| Compound | Space group | Case | Method | Remark | Result |
|---|---|---|---|---|---|
| In$_3$Te$_4$ | R$\bar{3}$m, #166 | -0.75% [1$\bar{1}$00] uniaxial strain | r2SCAN+D3(BJ) | - | average DOS within approximately ±0.2 eV of the Fermi level 0.201 states/eV per atom; E$_{strain}$ 0.284 meV/atom; stress along the uniaxial loading direction (positive for tension) -0.452 GPa |
| BPt$_6$Y$_2$ | Fm$\bar{3}$m, #225 | keeping the Y$_2$Ni$_6$B lattice | vdW-DF | - | average DOS within approximately ±0.2 eV of the Fermi level 0.634 states/eV per atom |
| GaGeSb | P$\bar{3}$m1, #164 | - | DFT-PBEsol | - | average DOS within approximately ±0.2 eV of the Fermi level 0.077 states/eV per atom; G$_{Hill}$ 31.17 GPa; VRH-averaged elastic modulus E 78.49 GPa; elastic stiffness constant C$_{11}$ 97.14 GPa; elastic stiffness constant C$_{12}$ 32.32 GPa; elastic stiffness constant C$_{13}$ 30.35 GPa |
| C$_4$GeSi$_3$Ta$_2$ | I$\bar{4}$m2, #119 | - | PBEsol+SOC | doubtful | average DOS within approximately ±0.2 eV of the Fermi level 0.514 states/eV per atom |
| HfTiMoPt | P4mm | - | rSCAN | - | average DOS within approximately ±0.2 eV of the Fermi level 0.674 states/eV per atom; mean Fermi velocity ⟨v$_F$⟩ 3.743 10⁵ m/s |
| TiPtCuAl | F-43m | - | MS2 | - | average DOS within approximately ±0.2 eV of the Fermi level 0.396 states/eV per atom; mean Fermi velocity ⟨v$_F$⟩ 2.837 10⁵ m/s |
| IrNb$_5$ | Cmmm, #65 | - | r2SCAN+SOC | - | average DOS within approximately ±0.2 eV of the Fermi level 0.541 states/eV per atom |
| CHfZr$_3$ | Pm$\bar{3}$m, #221 | keeping the HfZr$_3$O lattice | HISS | - | average DOS within approximately ±0.2 eV of the Fermi level 0.971 states/eV per atom |
| CuHfP | P$\bar{6}$m2, #187 | - | HISS+SOC | - | average DOS within approximately ±0.2 eV of the Fermi level 0.068 states/eV per atom |
| CGeSi$_3$Sn$_5$ | Cm, #8 | - | HSE12 | - | average DOS within approximately ±0.2 eV of the Fermi level 0.012 states/eV per atom |
| CuIrZnZr | I$\bar{4}$m2, #119 | keeping the ZrIrPtZn lattice | DFT-r2SCAN | - | average DOS within approximately ±0.2 eV of the Fermi level 0.577 states/eV per atom; mean Fermi velocity ⟨v$_F$⟩ 3.282 10⁵ m/s; polarization-averaged intraband plasma energy 3.355 eV; free-carrier plasma energy in the ab plane 3.373 eV; c-axis Drude plasma frequency 3.321 eV; (ρλ)_avg over directions 15.27 10⁻¹⁶ Ω m² |
| BiHfZn | I4/mmm, #139 | keeping the TiZnBi lattice | DFT-HSE06 | - | average DOS within approximately ±0.2 eV of the Fermi level 0.349 states/eV per atom |
| RhCu2Al3 | P4/mmm | - | DFT (LDA) | - | average DOS within approximately ±0.2 eV of the Fermi level 0.341 states/eV per atom |
| C$_2$PSnTa$_4$ | P$\bar{6}$m2, #187 | - | HSEsol | - | average DOS within approximately ±0.2 eV of the Fermi level 0.315 states/eV per atom |
| GeSiW$_6$ | Pm$\bar{3}$, #200 | - | rev-vdW-DF2 | - | average DOS within approximately ±0.2 eV of the Fermi level 0.452 states/eV per atom |
| ZrAgInAl | Pmmm | - | optB88-vdW | - | average DOS within approximately ±0.2 eV of the Fermi level 0.378 states/eV per atom; mean Fermi velocity ⟨v$_F$⟩ 5.656 10⁵ m/s |
| Ti2SiGe3 | Amm2 | on the lattice of Mo2SiGe3 | HISS+SOC | - | average DOS within approximately ±0.2 eV of the Fermi level 0.541 states/eV per atom |
| HfS$_2$Te$_2$Zr | P3m1, #156 | - | optB88-vdW | - | average DOS within approximately ±0.2 eV of the Fermi level 0.193 states/eV per atom; G$_{Hill}$ 16.01 GPa; VRH-averaged elastic modulus E 40.98 GPa; elastic stiffness constant C$_{11}$ 95.20 GPa; elastic stiffness constant C$_{12}$ 23.23 GPa; elastic stiffness constant C$_{13}$ 12.47 GPa |
| C$_2$Ta$_2$TiV | Pm, #6 | - | r2SCAN-L | - | average DOS within approximately ±0.2 eV of the Fermi level 0.396 states/eV per atom |
| Ga$_3$PtSr | I4mm, #107 | - | HSE12s | - | average DOS within approximately ±0.2 eV of the Fermi level 0.343 states/eV per atom |
| As$_3$In$_4$N | Amm2, #38 | (001) biaxial strain, ε = -1.5% | DFT-PBEsol | - | average DOS within approximately ±0.2 eV of the Fermi level 0.160 states/eV per atom; E$_{strain}$ 2.272 meV/atom; mean in-plane stress (negative in compression) -1.008 GPa |
| Cr$_3$Hf$_2$Mn | R$\bar{3}$m, #166 | +2.4% [11$\bar{2}$0] uniaxial strain | DFT-PBEsol | - | average DOS within approximately ±0.2 eV of the Fermi level 0.689 states/eV per atom; E$_{strain}$ 5.194 meV/atom; stress along the uniaxial loading direction (positive for tension) 4.927 GPa |
| 2H-Ag | - | +2.25% [11$\bar{2}$0]/[0001] shear strain | mBEEF | - | average DOS within approximately ±0.2 eV of the Fermi level 0.271 states/eV per atom; mean Fermi velocity ⟨v$_F$⟩ 14.05 10⁵ m/s; E$_{strain}$ 0.401 meV/atom; tangential stress 0.457 GPa |
| Cu2Si | Cmcm | - | DFT-PBEsol | - | average DOS within approximately ±0.2 eV of the Fermi level 0.197 states/eV per atom; G$_{Hill}$ 70.10 GPa; VRH-averaged elastic modulus E 183.1 GPa; polarization-averaged intraband plasma energy 5.347 eV; (ρλ)_avg over directions 15.55 10⁻¹⁶ Ω m²; energy relative to the P$\bar{6}$2m phase -17.37 meV/atom |